{"compound": "InGaZnO₄ in a low-density amorphous state at 5.24 g/cm³", "system": "O atom (neighbours Ga at 1.82 Å (which has 3 O), Ga at 1.94 Å (5 O), In at 2.08 Å (6 O); 2.68 Å from the defect) at interstitial H (charge -1; as H on metal; nearest metals Ga at 1.6 Å, Zn at 1.7 Å, In at 3.3 Å, Ga at 3.4 Å and In at 3.4 Å)", "method": "r²SCAN", "remark": "such values missed their lab check; a learned potential made the glass; usually not the lowest form at this charge", "oxygen-17 quadrupolar coupling C_Q [MHz]": 4.05, "η (EFG)": 0.77}